First-principles data

| Crystal | System | Functional | Remark | Result |
|---|---|---|---|---|
| OH-terminated amorphous SiO$_{2}$ (4.1 OH nm⁻²) | reaction O-[C8H11O2Si]* + HfCl4 → O-HfCl3* + [C8H11O2Si]Cl at a full inhibitor layer of trimethoxy(phenyl)silane (bound by SiPh(OMe)3 + H* → SiC8H11O2* + CH4O; 2.1 per nm²), less one molecule per cell,, 1.45 nm² cell | HSE06-D3(BJ)//r²SCAN+rVV10 | not checked against measurements; one patch of a glass that a learned potential made; the reference layer relaxed to a lower form; the slab has a lower form | transition-state energy relative to the separated reactants 0.95 eV; activation barrier relative to the adsorbed state 2.45 eV; reaction energy from the separated reactants to the adsorbed products -0.03 eV; reaction energy including product desorption, relative to the separated reactants 1.15 eV |
| clean ruthenium (0001) surface | reaction Ru(EtCp)2 → C14H17Ru* + H* (by C-H scission; Ru(EtCp)2 = bis(ethylcyclopentadienyl)ruthenium) at a full inhibitor layer of (dimethylamino)trimethylsilane (bound by SiMe3(NMe2) → SiC5H14N* + ½ H2; 1.9 per nm²), 1.57 nm² cell | rev-vdW-DF2//r²SCAN+rVV10 | not checked against measurements; the inhibitors move aside, over an unknown barrier; the top may be a constrained point on the way into the layer | transition-state energy relative to the separated reactants -0.10 eV; change in transition-state energy on inhibition, inhibited minus uninhibited, most favourable site on each surface 1.73 eV |